[r²SCAN] LaTl₅Te₄ in C2/m, #12: average electron effective mass = 0.43 m₀
[HSE03] HfSn2SiO8 in Immm: average electron effective mass = 0.33 m₀
[EV93] Mg₂CdZnS₄ in Cm, #8: average electron effective mass = 0.26 m₀
[r²SCAN] Fr₂Te₃ in Cmc2₁, #36: average electron effective mass = 0.41 m₀
[r²SCAN] Rb₆TeSe₅ in P31m, #157: average electron effective mass = 0.39 m₀
[LDA (VWN)] GeSe in R-3m, sheet, 2 layers: average electron effective mass = 0.13 m₀
[r2SCAN+rVV10] Pb₄Sn₄Te₅Se₃ in Cm, #8: average electron effective mass = 0.22 m₀
[GGA-PBEsol] Rb₂OsO₄ in I4̄2m, #121: average electron effective mass = 2.94 m₀
[r²SCAN] Mg8Ta3NbO18 in P3: average electron effective mass = 2.03 m₀
[GGA-PBEsol] CdHgZn2Te4 in I-4: average electron effective mass = 0.04 m₀
[HSEsol+SOC] LuBiO₄ in C2/c, #15: average electron effective mass = 0.32 m₀
[mTASK] Hf₂SSe₃ in Pmn2₁, #31, atomically thin sheet, 2 layers: average electron effective mass = 0.40 m₀